Simulation summary

monoclinic hafnium dioxide (P21/c), sulfur substitutional on oxygen (S_O), O site type: 3 × Hf at mean 2.08 Å, spin polarization 0 μB at q = +4 and 1 μB at q = +3, metastable minimum used for q = +3 by DD-r²SCAN (remark: it has rearranged away from the named sites; the same atoms are lower as another defect; a lower electronic state was found; one charge is never the lowest (negative U); the host also self-traps holes; such barriers missed their lab check, and real ones can be far lower) => hole capture barrier Eb (classical, CCD, initial charge state q = +3) 0.02 eV, hole capture barrier from Marcus theory (initial charge state +3) 0.00 eV